DFT results

1. Ni3Al4 (C2/m): DFT (PBEsol) formation energy per atom -0.41 eV per atom